Simulation summary

[r2SCAN] o-hafnium oxide in Pca21, Zr_i diffusion, path: the lowest for long-range travel along one line, charge +4 (remark: depends on the cell's size; not checked against measurements): migration barrier = 2.81 eV
[transition-state theory on rev-vdW-DF2//r²SCAN+rVV10] Ru(10-10) (clean surface), HfCl4 adsorbed, 0.92 nm² slab cell, gas phase at 10 Pa (remark: this method missed its lab check on desorption; its electronic state is in doubt; r2SCAN+rVV10's magnetism here may be an artefact): log10 of the equilibrium fractional coverage by the intact molecule, ignoring reactions (250 °C) = 0.0
[HSE06 on r²SCAN+rVV10 geometries] isolated slab with 6 metal-atom layers built from bulk P42/nmc ZrO2 in the (110) orientation, atomic oxygen chemisorbed as peroxide, 1 per side in each 26 Å² surface cell, axes of the 3.6 × 3.6 × 5.2 Å cell (remark: not checked against measurements; it may have no barrier to the lower form; only metastable; the k-mesh can miss a band edge): ionisation energy (mean of both faces) = 8.16 eV, electron affinity (mean of both faces) = 3.15 eV, computed band gap (counting any surface states) = 5.0 eV
[RPBE//r²SCAN+rVV10] disordered RuO2/Ru(0001) with 3.8 OH nm⁻², a stand-in for ruthenium's native oxide, reaction aniline → NHPh* + H* (by N-H scission), cell footprint 1.57 nm² (remark: r2SCAN+rVV10 missed its lab check on barriers; its electronic state is in doubt; one patch of a glass that a learned potential made): activation barrier (from the adsorbed state) = 1.31 eV, transition-state energy (relative to the separated reactants) = 0.98 eV